{"formula": "Ca-on-Li substitutional defect at the 180° ferroelectric domain wall parallel to (11-20) in R3c LiNbO3", "case": "the Y wall, charge +1, defect at (0.25, 0.25, 0.25) of the non-polar parent's rhombohedral cell, one defect per 82 Å² of wall", "xc": "LDA on r²SCAN+rVV10 geometries", "remark": "not checked against measurements; uncorrected for its images' field, which can attract the wall", "defect–domain-wall binding energy (positive = attractive) [eV]": 0.028, "magnitude of ΔE between the domains on either side of the wall [eV]": 0.003}
{"formula": "fluorinated monoclinic HfO2(-111), with 18.3 F per nm²", "case": "ligand transfer F* + GeCl4 → Cl* + GeFCl3, which hands Cl to a top Hf atom (originally bonded to 5 F and 3 O), 1.31 nm² cell", "xc": "HSE06-D3(BJ)//r²SCAN+rVV10", "remark": "not checked against measurements; other bonds change too; the product has a lower form; the starting site has a lower form; the surface is metastable, as it has a lower form", "reaction energy at infinite separation of both reactants and products [eV]": 1.27, "E_des of the gaseous product [eV]": 1.18}
{"formula": "α-quartz SiO2", "sg": "P3221", "case": "B on Si's site next to interstitial H, charge -1, spin 1/2, about C1 symmetry, nucleus: Si with 4 O at 1.58 to 1.63 Å, 2.37 Å from the atom with the most spin", "xc": "r²SCAN on HSE06 geometries", "remark": "this charge is never the stable one", "spin density integrated over the atom's Voronoi cell [electrons]": -0.001}
{"formula": "clean (111) surface of iridium", "case": "O atom (in CO; bonded to C; one of 2 alike) of reacted W(CO)6 (split into C4O4W (on Ir) and 2 × CO (on Ir)), coverage 0.98 per nm²", "xc": "r²SCAN+rVV10", "remark": "other products may be lower", "r(O-C) [angstrom]": 1.15, "z coordinate relative to the highest non-hydrogen atom of the slab without adsorbate [angstrom]": 3.2}
{"formula": "Ru(0001), with a quarter layer of O in hcp hollows (2×2)", "case": "tricarbonyl(2,3-dimethylbutadiene)ruthenium adsorbed, 1.01 nm² cell, gas at 10 Pa", "xc": "transition-state theory on rev-vdW-DF2//r²SCAN+rVV10", "remark": "not checked against measurements", "log10 of the equilibrium fractional coverage by the intact molecule at 250 °C, ignoring reactions": 0.0}
{"formula": "Bi adatom on suspended graphene with a 5-7 tilt grain boundary (misorientation angle 21.8°)", "case": "where it lands", "xc": "r²SCAN+rVV10", "net Bader charge of Bi [e]": 0.03, "Hirshfeld spin moment of Bi [Bohr magnetons]": 2.84, "total spin moment of the cell [Bohr magnetons]": 3, "shortest Bi–C interatomic distance [angstrom]": 3.74}
{"formula": "OH on unpassivated In0.5Ga0.5As(110)", "case": "coverage 0.69 per nm², intact", "xc": "ωB97M-V//r²SCAN+rVV10", "remark": "the same calculation in r2SCAN+rVV10 missed its lab check; the alloy is an ordered stand-in", "E_ads (negative for stable adsorption) [eV]": -2.54}
{"formula": "substitutional vanadium at the Zr site in free-standing monolayer 1T-ZrSe2", "xc": "rev-vdW-DF2", "remark": "such values missed their lab check", "trap level Et − Ev (-/2-) [eV]": 0.66, "trap depth Ec − Et (-/2-) [eV]": -0.20, "absolute (-1/-2) transition level (vacuum level = 0) [eV]": -5.11}
{"formula": "wurtzite AlN", "case": "O substituting for N, charge -1, atom: Al with 1 O at 1.74 Å and 3 N at 1.87 to 1.89 Å, 1.7 Å from the defect", "xc": "r²SCAN ΔSCF", "remark": "such values missed their lab check, which had only other elements", "ΔEB(Al 2p) relative to the perfect crystal [eV]": -0.39, "initial-state term of ΔEB(Al 2p) (defective minus perfect crystal) [eV]": -0.44, "ΔEB(Al 2p) due to final-state effects (vs. the pristine host) [eV]": 0.05}
{"formula": "isolated neutral Sr–Ru atom pair", "case": "lowest electronic state found, positive if the Ru end is positive", "xc": "scalar-relativistic r²SCAN", "remark": "the basis may hold a barely bound electron too tightly", "dipole moment at a separation of 0.4 Å [D]": 1.25}
{"formula": "isolated neutral Co–In atom pair", "case": "lowest electronic state found, relative to the separate atoms", "xc": "scalar-relativistic Hartree-Fock", "remark": "not checked against measurements", "E_int at R = 0.7 Å [eV]": 617.3, "E_int at R = 0.8 Å [eV]": 377.5, "E_int at R = 0.9 Å [eV]": 242.2, "E_int at R = 1 Å [eV]": 157.9, "E_int at R = 1.1 Å [eV]": 104.0, "E_int at R = 1.2 Å [eV]": 69.11}
{"formula": "breaking of the Ge–Si bond in the SiGe model compound GeH2(SiH3)-SiH3 by the HO2⁻ ion (its O–O bond remaining unbroken) under aqueous conditions", "case": "3 further explicit waters, etchant at 1 mol/L, direct path with no adduct", "xc": "ωB97M-V/SMD//B3LYP-D4", "remark": "this method missed its lab check", "electronic energy ΔE of the prereaction complex referenced to the free reactants [kJ/mol]": -22.8, "relative electronic energy of the bond-cleaved intermediate with a new group on the central atom (separated reactants as zero) [kJ/mol]": 64.6, "TS2 electronic energy (H transfer, vs. free reactants) [kJ/mol]": 77.1, "electronic energy of the product complex relative to the isolated reactants [kJ/mol]": -14.4}
{"formula": "adsorption system of PH3 on hydroxylated In2O3(111) (bixbyite), 3.4 bridging OH nm^-2", "case": "coverage 0.56 per nm², intact", "xc": "r²SCAN+rVV10", "surface preparation energy (distortion to the adsorption geometry) [eV]": 0.10, "adsorbate deformation energy [eV]": 0.05, "adsorbate-slab interaction energy, excluding deformation energies [eV]": -0.79, "dispersion component of the adsorption energy from the nonlocal correlation functional [eV]": -0.19, "ΔE_ZPE on adsorption [eV]": 0.08, "maximum adsorbate vibrational wavenumber (harmonic approximation) [cm⁻¹]": 2481}
{"formula": "Si-I", "case": "substitutional Se impurity, charge +1, 1 unpaired electron, no free-carrier scattering, 1e20 defects/cm³, 300 K, relaxation-time approximation", "xc": "HSE06 (partly with r²SCAN force constants) + T-matrix and Boltzmann transport", "remark": "the same calculation in r2SCAN missed its lab check on dopants that give free carriers; leaves out scattering by the defect's spin or reorientation; from a small supercell, whose images affect the defect strongly", "phonon frequency f_50 at 50% of the accumulated κph [THz]": 1.4, "phonon mean free path (MFP) at which cumulative κ reaches 50% of the total [nm]": 2000}
{"formula": "low-density a-InGaZnO4 (ρ = 5.24 g/cm³)", "case": "In atom (bonded to 5 O; 3.65 Å from the defect) at an O vacancy holding two H (charge 0; as two H on metals; the missing O was bonded to 2 Ga and 2 Zn; nearest metals Ga at 1.8 Å, Zn at 2.1 Å, Ga at 2.7 Å, Zn at 2.7 Å and Zn at 3.6 Å)", "xc": "r²SCAN", "remark": "not checked against measurements; a learned potential made the glass; includes a lasting rearrangement of the glass; with the core hole its sign may differ", "initial-state ΔBE(In 1s) vs. the In mean in the defect-free film [eV]": -0.27, "initial-state In 1s core-level binding energy shift relative to the same atom in the defect-free structure [eV]": -0.06}
{"formula": "amorphous mixed oxide of indium, gallium and zinc in the atomic proportions 1:3:6", "case": "O atom (neighbours Ga at 1.80 Å (which has 3 O), Ga at 1.85 Å (3 O), Zn at 2.03 Å (4 O); 2.58 Å from the defect) at an O vacancy holding one H (charge -1; as H on metal; the missing O was bonded to 1 Ga and 3 Zn; nearest metals Ga at 1.8 Å, Zn at 1.9 Å, Zn at 2.2 Å, Zn at 2.6 Å and Zn at 3.3 Å)", "xc": "LAK ΔSCF on r²SCAN geometries", "remark": "not checked against measurements; a learned potential made the glass; metals trap two of the electrons, and in HSE06 such forms are almost never as stable as charge +1; without the cell's charged background, about 0.2 eV higher per unit of positive charge", "O 1s core-level shift (CLS) from the mean O binding energy in the pristine film [eV]": 0.18}
{"formula": "isolated neutral He–S atom pair", "case": "lowest electronic state found, relative to the separate atoms", "xc": "scalar-relativistic CCSD(T)", "remark": "not checked against measurements", "E_int at R = 0.6 Å [eV]": 63.74, "E_int at R = 0.7 Å [eV]": 35.68, "E_int at R = 0.8 Å [eV]": 20.22, "E_int at R = 0.9 Å [eV]": 11.70, "E_int at R = 1 Å [eV]": 7.039, "E_int at R = 1.1 Å [eV]": 4.507}
{"formula": "F/a-Al2O3 at 7.2 F atoms nm⁻²", "case": "F atom (bonded to Si) of intact adsorbed SiF4, coverage 0.90 per nm²", "xc": "r²SCAN ΔSCF on r²SCAN+rVV10 geometries", "remark": "its lab check passed, but had no case like this; one small patch, and a learned potential made the glass; the surface is metastable, as it has a lower form; at best metastable, as a reacted form is lower; a bond of the surface opens", "F 1s binding energy (referenced to the vacuum level of the adsorbate-free surface, calibrated to one measured line) [eV]": 693.32}
{"formula": "[Ni(C6H4N3)(H2O)5]+ (solvent: water)", "case": "octahedral, triplet, ligand bound by 1 ring N; ligand, in any protonation state: benzotriazole", "xc": "ωB97M-V/SMD//B3LYP-D4 with no outer waters", "highest occupied MO energy [eV]": -8.519, "LUMO energy level (E_LUMO, potentially a diffuse state) [eV]": 0.510, "implicit solvation energy [kJ/mol]": -366.9, "dipole moment relative to the centre of mass [D]": 17.02}
{"formula": "Zr2Si", "sg": "I4/mcm", "xc": "r²SCAN", "remark": "not checked against measurements", "Zr s contribution to the projected density of states at the Fermi level [%]": 5, "Zr p contribution to the projected density of states at the Fermi level [%]": 4, "Zr d-state weight in the summed PDOS at EF [%]": 81, "Si s contribution to the projected density of states at the Fermi level [%]": 1, "Si p contribution to the projected density of states at the Fermi level [%]": 7, "Si d-state weight in the summed PDOS at EF [%]": 1}
{"formula": "interstitial hydrogen near the interface of SiO2 with Si0.75Ge0.25(110) pseudomorphically strained to Si", "case": "0.6 Å into the Si0.75Ge0.25 from interface 2, bonded to 1 O at charge +1, bonded to 1 Si at charge -1, Fermi level at the VBM of Si0.75Ge0.25, against H2 molecules", "xc": "r²SCAN", "remark": "one site in one model; not checked against measurements", "E^f (q = 0) [eV]": 1.40, "E^f (q = -1) [eV]": 1.47}
{"formula": "amorphous mixed oxide of indium, gallium and zinc in the atomic proportions 4:2:3", "case": "In atom (bonded to 5 O; 2.55 Å from the defect) at interstitial H (charge -1; as a hydroxyl; nearest metals In at 2.6 Å, In at 2.7 Å, In at 2.8 Å, In at 2.8 Å and Zn at 3.1 Å)", "xc": "HSE06 on r²SCAN geometries", "remark": "such values missed their lab check, which had only other elements; a learned potential made the glass; it may ionize in a larger cell; metals trap two of the electrons, and in HSE06 such forms are almost never as stable as charge +1; includes a lasting rearrangement of the glass", "¹¹⁵In C_Q [MHz]": 383}
{"formula": "(110) face of bare molybdenum", "case": "ordered monolayer of the phosphonic acid C11H25O4P (R-PO(OH)2 → RPO3H* + ½ H2, R = 11-hydroxyundecyl), 4.77 molecules per nm², 1 per cell", "xc": "rev-vdW-DF2", "remark": "not checked against measurements", "grafting energy per molecule from the vapour onto the ungrafted surface (favourable when negative) [eV]": -3.78, "grafting energy per unit area from the vapour onto the ungrafted surface (negative = favourable) [eV/nm²]": -18.0, "substrate work function before coating [eV]": 4.83}
{"formula": "surface step AlH2* + CoCl2* → AlH2Cl* + CoCl* on the Al/Co-terminated (110) face of CoAl", "xc": "harmonic transition-state theory on RPBE//rev-vdW-DF2", "remark": "the saddle is only one stage's, and another may be higher; DFT didn't follow the whole path", "log10(kf/s⁻¹) at 200 °C, per site at unit coverages": 13.0, "log10(kf/s⁻¹) at 300 °C, per site at unit coverages": 13.1, "log10(kf/s⁻¹) at 400 °C, per site at unit coverages": 13.1}